{"compound": "the reaction CH3CH2OH* → CH3CHOH* + H* on Ru(0001) precovered with 1.9 chd per nm²", "system": "1.59 nm² cell, chd: 1,3-cyclohexadiene", "method": "harmonic transition-state theory on rev-vdW-DF2", "remark": "this method missed its lab check on clean surfaces' barriers; any barrier to entering the layer is left out", "log10 of the reaction probability per collision from the gas (300 °C, if the layer doesn't block it)": -3.8}